crystal, symmetry, method, "calculated abs(Eg,opt − 5.2 eV) [eV]"
KLaO2, "R-3m, #166", derived from G0W0 with the Bethe-Salpeter equation (from r²SCAN), 0.02